First-principles data

Crystal	Symmetry	System	Functional	Result	experimental value
B1 lead(II) selenide	-	under uniaxial strain of -3% in the [111] direction	PBE	lattice parameter a 6.200 Å; mass density 7.984 g/cc; average distance from each atom to its closest neighbor 3.100 Å; shortest Se–X distance (X in the first shell) 3.100 Å; maximum distance from Se to its first-shell neighbors 3.100 Å; average transverse strain 1.037 %	unstrained PbSe (NaCl type, Fm-3m): a = 6.117 Å (300 K); unstrained PbSe (rock salt, Fm-3m): density = 8.26 g/cm³
W3Nb4	R-3m, rhombohedral	-	PBEsol	E_form 0.4 eV atom⁻¹	-